Q: What does rev-vdW-DF2 give for NiCp2 adsorbed on Ni(111)?
A: The closest C(ads)–Ni(surf) contact is 2.03 Å, the maximum Ni–C bond distance in the adsorbate is 2.25 Å and the length of the longest C-C bond within the adsorbed species is 1.48 Å.

Q: What does rev-vdW-DF2 give for adsorbed Co(CO)3(NO) on clean NiAl(110) (adsorbed without dissociation, 1.08/nm²)?
A: The shortest bond length between an C atom of the adsorbate and an Ni atom of the surface is 1.91 Å.

Task: estimate the rev-vdW-DF2 result for CHCHC adsorbed on Ni-terminated δ-Ni2Si(100) (axes b < a < c).
Answer: closest C(ads)–Ni(surf) contact 1.90 Å, closest C(ads)–Si(surf) contact 1.89 Å, length of the longest C-C bond within the adsorbed species 1.43 Å and maximum C–H bond distance in the adsorbate 1.10 Å